r2SCAN+U+rVV10 run on CuMn5Cl12 (C2/m) finished: paramagnetic Curie–Weiss temperature = -7.2 K